Crystal; Space group; Case; Method; Density of states N(E) averaged over approximately EF ± 0.4 eV [states/eV per atom]
Pt3V2; I4/mmm; C_i^0 defect, 25 atoms per supercell; r²SCAN; 0.743